Simulation summary

Task: estimate the DFT (PBE) result for a freestanding sheet of WMoS4 (biaxial in-plane strain ε = +1%).
Answer: ionisation energy 5.78 eV

Q: What does r²SCAN+rVV10 give for PtPdTe2S2 (space group Pm, monoclinic) (+1.6% isotropic strain within the (001) plane)?
A: The density of electronic states g(E) within roughly 0.2 eV on either side of the Fermi level is 0.326 states/eV per atom.

Task: estimate the HSE06@PBE result for a freestanding sheet of molybdenum(IV) sulfide (biaxial in-plane strain ε = +2.4%).
Answer: CBM depth below vacuum 4.30 eV

Task: estimate the HSE03 result for SnGe3S2Se2 (space group Imm2, orthorhombic) (2 GPa).
Answer: computed smallest direct gap 0.462 eV